Calculated properties

compound, system, method, remark, "log10 of the probability of reaction per impinging gas molecule at 300 °C, provided the layer does not block it"
surface step AlH(CH3)2(ads) → AlH(CH3)(ads) + CH3(ads) on Al-terminated θ-CuAl2(001) with a preadsorbed hfac coverage of 2.2 nm⁻², "1.83 nm² cell, hfac: hexafluoroacetylacetonate", harmonic transition-state theory on r2SCAN+rVV10//rev-vdW-DF2, the same calculation in rev-vdW-DF2 missed its lab check on clean surfaces' barriers; counts from the reactant's rearranged layer; the search may have missed a lower arrangement of the layer, 0.0